Task: estimate the PBEsol result for v_Pt^{0} (site 1 of 5) in Mg4Pt5Sn6 (Cm, monoclinic) (45-atom cell, chemical potentials of the pure elements).
Answer: E_form 2.1 eV

Q: What does GAM give for the La3IrPt2(100) surface (C2/m, monoclinic) (6.9 Å thick)?
A: The WF is 3.2 eV.